Calculated properties

Task: estimate the r2SCAN result for Hf2(CN2)N2 in #164.
Answer: density 8.21 g cm⁻³, energy relative to the most stable decomposition products -41 meV per atom and crystal binding energy relative to isolated atoms 6.94 eV/atom

Q: What does r2SCAN give for AcTiO3 in #140 (ISPIN = 1)?
A: The average volume per atom is 13 Å^3/atom.

Q: What does r2SCAN+rVV10 give for NaYSnO4 in #62?
A: The bulk elastic modulus is 145 GPa.

Q: What does r2SCAN give for a (151)-oriented Sc5Ta3N10 surface in #12?
A: The γ_surf is 1.1 J/m².

Task: estimate the r2SCAN result for the (010) surface of lanthanum tungsten nitride (LaWN3) in #29.
Answer: ionization energy 5.2 eV

Q: What does r2SCAN give for K6Ir2O9 in #14?
A: The first-stage gravimetric O2 release capacity is 2.1 %.

Q: What does r2SCAN+U give for Ni7Al2O10 in #51?
A: The average volume per atom is 9 Å^3/atom.

Task: estimate the r2SCAN result for RbNa2Ba2H4Br2F in #139.
Answer: average volume per atom 22 Å^3/atom